Simulation summary

compound	symmetry	case	functional	remark	result
HfO2-on-SiO2 dielectric stack on the (110) surface of silicon	-	Hf atom (bonded to 5 O at 1.91 to 2.16 Å; 1.8 Å into the amorphous HfO2 from the SiO2/HfO2 interface nearest the channel's lower face) in a stack	DFT-HSE06	one small model of the interface	Hf IAO charge (ground state) 1.69 e
2×1-reconstructed Si0.5Ge0.5(100) surface, one H per dimer atom	-	etch step (*Ge)(*GeH)(*Si)SiH + Cl2(g) → (*Ge)(*Si)SiHCl + *GeHCl (Cl2 breaking the Si-Ge dimer bond), site with one Si atom initially bonded to one H (1.49 Å), one Si (2.36 Å) and two Ge (2.40, 2.45 Å), 1.22 nm² surface cell	RPBE//r2SCAN+rVV10	r2SCAN+rVV10 missed its lab check on barriers; a lower path may exist; one random arrangement of the alloy	reaction barrier with respect to the adsorbed reactant 0.33 eV; ETS relative to the separated reactants 0.43 eV; barrier height for the reverse reaction 2.84 eV; maximum energy climb along the reaction path, from any state to a later one 0.43 eV
the fourth transition state in the aqueous cleavage of the Si-N bond of Si(NH2)2-NH in the ring Si(NH2)2NH(SiH2NH)3 (a cluster model of silicon nitride) by HF	-	3 further explicit waters, etchant at 1 mol/L, associative path; at this point: Si-N breaks	ωB97M-V/SMD//B3LYP-D4	-	bond order (Wiberg) of the Si–N linkage to the departing fragment 0.19; intrinsic atomic orbital (IAO) charge on the Si center 1.81 e; q_IAO(leaving N) -0.99 e
pristine am-InGaZnO4 surface	-	surface Zn atom (bonded to 3 O, and to N of the adsorbate; 1.6 Å below the adsorbate-free surface's top heavy atom) beside intact adsorbed In(NMe2)3, areal coverage of 0.86 per square nanometer	r2SCAN on r2SCAN+rVV10 geometries	one small patch, and a learned potential made the glass	net Bader charge of the zinc atom in the ground state 1.24 e; q_Bader(Zn) with the core hole (hole charge included) 1.81 e
amorphous In-Ga-Zn oxide (In:Ga:Zn = 3:1:1)	-	In atom (with a share of the trapped electrons; neighbours O at 2.12, 2.12, 2.23, 2.33 and 2.64 Å; nearest metal In at 2.78 Å; 3.52 Å from the defect) at interstitial H (charge -1; as a hydroxyl; nearest metals Zn at 2.5 Å, Ga at 2.5 Å, Zn at 2.5 Å, In at 2.6 Å and In at 2.8 Å)	DFT-r2SCAN	not checked against measurements; a learned potential made the glass; it may ionize in a larger cell; metals trap two of the electrons, and in HSE06 such forms are almost never as stable as charge +1; includes a lasting rearrangement of the glass; without the cell's charged background, about 0.2 eV higher per unit of positive charge; with the core hole its sign may differ	initial-state indium 1s core-electron binding energy minus its mean value in the film without defects 0.09 eV; initial-state ΔBE(In 1s) vs. the same atom without the defect 0.42 eV
gas-phase dissociation GeMe2(vinyl) → GeMe2 + C2H3	-	-	r2SCAN-D4//ωB97X-D3(BJ)	not checked against measurements; a structure keeps a stray imaginary mode	0 K bond dissociation energy 2.48 eV
isolated Mo adatom on Ru(0001) with 25% Zr in the top layer	-	-	r2SCAN+rVV10	this method missed its lab check on metal adatoms; the added element's arrangement is assumed	adatom adsorption energy E_ads (gas-phase atom as zero, negative if bound) -5.571 eV
HBr bound to hydroxylated monoclinic HfO2(-111), areal OH densities: terminal 2.3/nm², bridging 2.3/nm²	-	molecular adsorbate, areal density 0.76 nm⁻²	r2SCAN+rVV10	not checked against measurements; at best metastable, as a reacted form is lower in r2SCAN+rVV10	adsorption energy, negative when adsorption is favourable -0.62 eV
gaseous OsMe3	-	name: trimethylosmium	ωB97M-V//ωB97X-D3(BJ)	-	multiplicity of the electronic ground state 2
diamond cubic elemental silicon	Fd-3m	interstitial tantalum atom, charge 0, spin 1/2, about C3v symmetry, nucleus: Ta with 10 Si at 2.45 to 2.81 Å, part of the defect and with the most spin	DFT-HSE06	transition-metal guests' couplings missed their lab check; sensitive to the k-mesh; rough, as it's sensitive to the k-mesh; the orbital term is left out, and may be large; the isotropic part lacks core polarization; in a test radical the isotropic part was over 25% off the all-electron value	dipolar hyperfine coupling constant of ¹⁸¹Ta (T in A∥ = a_iso + 2T) 17.8 MHz
amorphous oxide with a metal composition of In:Ga:Zn = 2:1:1	-	O atom (bonded to 2 In and 1 Ga; 3.22 Å from the defect) at an O vacancy (charge +2; the missing O was bonded to 4 In; nearest metals In at 2.1 Å, In at 2.5 Å, In at 2.6 Å, In at 2.7 Å and Zn at 3.6 Å)	LAK on r2SCAN geometries	such values missed their lab check; a learned potential made the glass	¹⁷O C_Q 4.19 MHz
a-SiO2 with an OH site density of 4.1 sites/nm²	-	(2,4-dimethylpentadienyl)(ethylcyclopentadienyl)ruthenium adsorbed on a full inhibitor layer of trimethoxy(propyl)silane (bound by Si(nPr)(OMe)3 + H* → SiC5H13O2* + CH4O; 2.8 per nm²), in-plane cell area 1.45 nm², pressure of the gas 10 Pa	transition-state theory on HSE06-D3(BJ)//r2SCAN+rVV10	not checked against measurements; one patch of a glass that a learned potential made; the slab has a lower form; with estimated vibrations	log10 of the equilibrium fractional coverage by the intact molecule at 250 °C, ignoring reactions -9.4
the reaction MoO2Cl2* + SiH3* → MoO2Cl* + SiH3Cl* on Mo(110)	-	-	rev-vdW-DF2	this method puts whole depositions too far uphill	reaction energy E_rxn, non-interacting separate adsorbates 0.61 eV
rock-salt magnesium monoxide	-	zinc on the magnesium site	DFT-r2SCAN	-	Bader charge on Zn for defect charge state q = 0 1.30 e
clean copper (111) surface	-	MoO2Cl2 adsorbed on a full inhibitor layer of butylphosphonic acid (bound by BuPO3H2 → PC4H10O3* + ½ H2; 5.4 per nm²), less one molecule per cell,, 1.48 nm² surface unit cell	r2SCAN+rVV10	not checked against measurements; the reference layer relaxed to a lower form	E_ads of the molecule (negative = bound) -0.55 eV
bixbyite diindium trioxide	-	chromium on the indium site, C2-symmetric In site, charge +1, 2 unpaired electrons, no free-carrier scattering, 1e20 defects/cm³	HSE06 (partly with r2SCAN force constants) + T-matrix and Boltzmann transport	the same calculation in r2SCAN missed its lab check on dopants that give free carriers; the defect's scattering is probably a little low; leaves out scattering by the defect's spin or reorientation	loss of lattice thermal conductivity (LTC) at 300 K 6.3 %; increase in thermal resistivity at 300 K 5.3 m K/kW